{"compound": "LiAlO2", "space_group": "I41/amd", "method": "HSE06", "computed smallest direct band-gap energy Eg,dir [eV]": 8.33}
{"compound": "AgZn₃InS₅", "space_group": "#1", "system": "neutral Zn vacancy defect", "method": "r2SCAN", "change in net spin moment caused by a single vacancy [μB]": 0.00}
{"compound": "CaLa₂Sb₂", "space_group": "#127", "system": "(100) facet", "method": "RPBE", "adsorption energy of atomic hydrogen at the GGA-RPBE level [eV]": -0.73, "ΔE_ads(OH) at the RPBE level [eV]": -2.23, "RPBE adsorption energy of H relative to that of OH [eV]": 1.51}
{"compound": "TiS (titanium(II) sulfide)", "space_group": "#187", "system": "face: (1 1 2)", "method": "r2SCAN", "E_surf of the energetically most favourable (112) termination [J/m²]": 1.42, "WF of the (112) termination with the lowest surface energy [eV]": 4.15}
{"compound": "KGaTe₂", "space_group": "#140", "method": "r²SCAN+rVV10", "E_form [eV/atom]": -0.8}
{"compound": "Hf2AuAl3", "space_group": "R-3m", "system": "(0001) surface", "method": "r2SCAN", "surface energy [J/m²]": 1.9}
{"compound": "MgAl₁₀O₁₆", "space_group": "#8", "system": "(001) facet", "method": "r2SCAN", "remark": "may be polar", "surface energy [J/m²]": 1.5}
{"compound": "YZr₂Sn", "space_group": "#123", "method": "r2SCAN", "E_form [eV/atom]": -0.3}
{"compound": "Th4Ru7Sb6", "space_group": "Im-3m", "system": "(211) surface", "method": "r2SCAN", "surface energy [J/m²]": 1.3}
{"compound": "In3VO6", "space_group": "Ia-3", "method": "r2SCAN", "net magnetic moment μ [μ_B/atom]": 0.0}
{"compound": "Y16CrMo15O48", "space_group": "P-1", "method": "r²SCAN+U", "net magnetic moment μ [μ_B/atom]": 0.0}
{"compound": "Ruddlesden–Popper Ba₃Sn₂O₇", "method": "HSE06", "computed band-gap energy [eV]": 3.5}
{"compound": "Ag₂InGaO₄", "space_group": "#164", "method": "DD-r²SCANH with spin-orbit coupling", "Eg^dir − Eg (DD-r2SCANH) [eV]": 0.98}
{"compound": "Sr2Al2O5", "space_group": "Ima2", "system": "(110) surface", "method": "r²SCAN+rVV10", "surface energy [J/m²]": 1.5}
{"compound": "Sc₃SnO", "space_group": "#221", "method": "r²SCAN+rVV10", "V/N [A^3/atom]": 17}
{"compound": "ZrAl₂ (zirconium dialuminide)", "space_group": "#227", "system": "(331) facet", "method": "r2SCAN", "E_vac − EF [eV]": 3.8}
{"compound": "Hg8Bi", "space_group": "I4/mmm", "method": "r2SCAN", "net magnetic moment μ [μ_B/atom]": 0.0}
{"compound": "Fe₁₃Ga₃", "space_group": "#38", "method": "r2SCAN", "bulk modulus K [GPa]": 155}
{"compound": "Bi2Te3", "space_group": "Pnma", "method": "HSE06+D3", "net magnetic moment μ [μ_B/atom]": 0.0}
{"compound": "BePd₃P₁₆F₄₈", "space_group": "#216", "method": "r2SCAN", "E_form [eV/atom]": -2.4}
{"compound": "Hf2ZrSb", "space_group": "I-4", "method": "r2SCAN", "E_form [eV/atom]": -0.5}
{"compound": "GaBP₂", "space_group": "#122", "system": "(102) facet", "method": "r2SCAN", "ionization energy [eV]": 5.6}
{"compound": "CaSc₂O₄ (calcium scandium oxide)", "space_group": "#63", "system": "(131) facet", "method": "r2SCAN", "surface energy [J/m²]": 1.3}
{"compound": "HgCd3Se4", "space_group": "P-43m", "method": "r²SCAN+rVV10", "E_surf of the energetically most favourable (001) termination [J/m²]": 0.277}